{"formula": "alpha-NaFeO2-type sodium indate", "sg": "R3̄m, No. 166", "case": "lattice fixed to that of CuInO₂", "xc": "TPSS", "calculated Eg [eV]": 1.2, "experiment": "unstrained NaInO2 (R-3m): band gap 3.9 eV (powder)"}
{"formula": "niningerite (magnesium sulphide)", "xc": "GW (G₀W₀@PBE)", "calculated Eg [eV]": 4.2}